Simulation summary

Task: estimate the r2SCAN+rVV10 with HSE06 band edges result for KrF2 (101) (I4/mmm) with a BN (110) (F-43m) overlayer.
Answer: band offset VBM(BN) − VBM(KrF2) 2.00 eV and band offset CBM(BN) − CBM(KrF2) 3.15 eV

Q: What does r2SCAN+rVV10 give for P-3m1 Ag2F(01-11) on F-43m CdSe(110)?
A: The shortest distance across the interface is 2.23 Å and the interface dipole potential is 0.129 eV.

Task: estimate the r2SCAN+rVV10 result for Na (100) (Im-3m) deposited on LaN (100) (Fm-3m).
Answer: shortest distance across the interface 2.60 Å and interface dipole potential 0.360 eV

Q: What does r2SCAN+rVV10 with HSE06 band edges give for PbI2 (0001) (P63mc) [4H polytype] with a Na2S (111) (Fm-3m) overlayer?
A: The band offset VBM(Na2S) − VBM(PbI2) is 1.56 eV and the band offset CBM(Na2S) − CBM(PbI2) is 2.94 eV.

Q: What does r2SCAN+rVV10 with HSE06 band edges give for the CrB (021) (Cmcm)/Ca2SnO4 (010) (Pbam) interface, coincidence cell 4 (remark: this method failed a lab check: a barrier's change between two metals on one substrate)?
A: The n-SBH is 1.07 eV and the p-SBH is 3.40 eV.

Task: estimate the r2SCAN+rVV10 result for Ni (111) (Fm-3m) deposited on TiSi (001) (Pnma), coincidence cell 3.
Answer: interfacial work of separation 3.66 J m-2, shortest distance across the interface 2.20 Å and contact potential 0.986 eV

Task: estimate the r2SCAN+rVV10 result for Pt (100) (Fm-3m) deposited on SrN2O6 (100) (Pa-3) (remark: this method failed a lab check: work of separation).
Answer: interfacial work of separation 0.454 J m-2

Task: estimate the r2SCAN+rVV10 result for As (0001) (R-3m) deposited on WP2 (010) (Cmc21).
Answer: interfacial work of separation 0.519 J m-2, shortest distance across the interface 2.89 Å and contact potential -0.672 eV

Task: estimate the r2SCAN+rVV10 result for Hf (10-10) (P63/mmc) deposited on Nb2Se3 (10-1) (P21/m).
Answer: interfacial work of separation 2.35 J m-2, shortest distance across the interface 2.61 Å and contact potential -0.791 eV

Q: What does r2SCAN+rVV10 with HSE06 band edges give for Si3N4 (0001) (P63/m) with a La2O3 (0001) (P-3m1) overlayer?
A: The band offset VBM(La2O3) − VBM(Si3N4) is -2.13 eV and the band offset CBM(La2O3) − CBM(Si3N4) is -2.65 eV.

Q: What does HSE06 with r2SCAN's spin-orbit shift give for a vertical LaOBr/BiOI heterostructure of monolayers?
A: The calculated band gap E_g of BiOI is 2.01 eV and the calculated band gap E_g of LaOBr is 5.54 eV.

Q: What does r2SCAN+rVV10 with HSE06 band edges give for CsO (010) (Immm) with a GeAsSe (001) (Pnna) overlayer?
A: The band offset VBM(GeAsSe) − VBM(CsO) is -1.13 eV and the band offset CBM(GeAsSe) − CBM(CsO) is -2.08 eV.

Q: What does r2SCAN give for lanthanum aluminum germanide (LaAlGe) in I41md?
A: The net magnetization is 0.00 μB per atom.

Task: estimate the r2SCAN+rVV10 result for Ni3Se2 (10-11) (R32) deposited on V (100) (Im-3m).
Answer: interfacial work of separation 3.76 J m-2, shortest distance across the interface 2.44 Å and contact potential 0.809 eV

Q: What does r2SCAN+rVV10 with HSE06 band edges give for the Ir (111) (Fm-3m)/Sr3P2O8 (0001) (R-3m) interface (remark: this method failed a lab check: a barrier's change between two metals on one substrate)?
A: The n-SBH is 5.59 eV and the p-SBH is 1.95 eV.

Task: estimate the r2SCAN+rVV10 with HSE06 band edges result for TaRuSb (110) (F-43m) with a CaSe (100) (Fm-3m) overlayer.
Answer: band offset VBM(CaSe) − VBM(TaRuSb) -1.55 eV and band offset CBM(CaSe) − CBM(TaRuSb) 0.0488 eV